Calculated properties

At the r2SCAN+rVV10 level, Mn at the Bi position (site 2 of 2) in rhombohedral BaBiO3 (substitution level 1/6) (remark: doubtful: the moment doesn't fit the electron count, so bands are partly filled on this k-mesh) shows a net spin magnetisation per cell of 3.067 Bohr magnetons and a highest spin magnetic moment among all atomic sites of 2.806 Bohr magnetons.